Simulation summary

At the DD-PBE0 on HSE06 geometries level, the Ga–N complex (Ga<sub>Al</sub>–N<sub>i</sub>) in aluminium nitride (charge +1, spin 1, about Cs symmetry, nucleus: N with 4 Al at 1.84 to 1.91 Å, 3.63 Å from the atom with the most spin, mean of 2 alike) shows an isotropic hyperfine parameter A<sub>iso</sub> of ¹⁴N of 2.95 MHz, a nitrogen-14 anisotropic hyperfine parameter (A∥ − a)/2 of 0.82 MHz, a C<sub>Q</sub>(¹⁴N) of -0.50 MHz and a ∫(ρ↑ − ρ↓) dV over the atom's Voronoi cell of 0.027 electrons.

At the DD-PBE0 on HSE06 geometries level, the B–P complex (BGa–PN) in gallium mononitride (charge +1, spin 1/2, about Cs symmetry, nucleus: N with 1 B at 1.57 Å and 3 Ga at 2.02 to 2.05 Å, 2.83 Å from the atom with the most spin, mean of 2 alike) (remark: this charge is never the stable one) shows an isotropic hyperfine parameter A<sub>iso</sub> of ¹⁴N of 9.75 MHz, a nitrogen-14 anisotropic hyperfine parameter (A∥ − a)/2 of 4.93 MHz, a C<sub>Q</sub>(¹⁴N) of -0.94 MHz and a ∫(ρ↑ − ρ↓) dV over the atom's Voronoi cell of 0.094 electrons.